Simulation summary

DD-r²SCAN gives the point defect Ta_Si in 3C-SiC (F-43m, #216) (in its lowest form at each charge) (remark: not checked against measurements) a relaxation volume (charge +1, Fermi level at the valence band top) of 7.4 Å³, a relaxation volume (charge +1, Fermi level at the conduction band bottom) of 7.1 Å³, a slope of the formation energy with tensile biaxial strain in the (001) plane (charge +1, Fermi level at the valence band top) of -145 meV/% and a slope of the formation energy with tensile strain under uniaxial stress along [110] (charge +1, Fermi level at the valence band top) of -77 meV/%.